{"compound": "Hf5Os4Co", "space_group": "#123", "system": "+3% biaxial strain in the (001) plane", "method": "HSE06", "calculated band gap [eV]": 0.0}
{"compound": "C16H11IO", "space_group": "#1", "method": "r2SCAN+D3(BJ)", "calculated smallest direct gap [eV]": 2.252}
{"compound": "Nb2VSi2", "space_group": "#127", "method": "r²SCAN", "formation energy [eV per atom]": -0.7}
{"compound": "Cs2Ca2PAs", "space_group": "#99", "method": "MACE-MPA-0 (machine-learned potential)", "bulk modulus [GPa]": 24}
{"compound": "Ga3AlN4", "space_group": "#156", "system": "-0.8% uniaxial strain along [0001]", "measured": "Al0.25Ga0.75N (alloy): optical gap 4.2 eV (film, nanostructure, 10 K, approximate absorption edge, waveguide layer in GaN quantum dot heterostructure, photoluminescence excitation)", "method": "r²SCAN", "calculated band gap [eV]": 2.8}
{"compound": "ZnS", "space_group": "#156", "system": "-0.8% biaxial strain in the (11-20) plane", "method": "PET-OMAD-S (machine-learned potential)", "energy relative to the unstrained cell [meV/atom]": 1.048, "mean in-plane stress, positive in tension [GPa]": -1.097}
{"compound": "Li2Lu2Pd2SnSi", "space_group": "R3m", "system": "on the lattice of Li2Lu2Pd2SiGe", "method": "GGA-PBEsol", "bulk modulus [GPa]": 130}
{"compound": "Ir2NiCu2Al5", "space_group": "Cm", "method": "r²SCAN", "volume [Å³ per atom]": 14}
{"compound": "MoRh6Sn", "space_group": "#123", "system": "-1% biaxial strain in the (001) plane", "method": "SevenNet-0 (machine-learned potential)", "volume [Å³ per atom]": 15}
{"compound": "TlVS2O8", "space_group": "#12", "method": "mBEEF", "remark": "doubtful: it includes the strain energy of another functional's geometry", "formation energy [eV per atom]": -1.9}
{"compound": "Sr2LiAgP2", "space_group": "Pmm2", "method": "HISS+SOC", "remark": "doubtful", "electron effective mass [electron masses]": 0.67}
{"compound": "CuCl2", "system": "sheet, +2.4% uniaxial strain in its plane, at right angles to a shortest lattice vector, other dimensions held", "method": "HSE03", "remark": "doubtful: this k-mesh is coarse for a metal", "electron affinity [eV]": 5.6}